Simulation summary

According to HSE12s, AlAgY (C2/m, no. 12) has a near-Fermi-level density of states (DOS, window half-width ≈ 0.2 eV) of 0.458 states/eV per atom and an energy relative to the Imm2 phase of 28.45 meV atom⁻¹. According to AM05, MgHf4N2S (P-6m2, no. 187) has a near-Fermi-level density of states (DOS, window half-width ≈ 0.2 eV) of 0.375 states/eV per atom.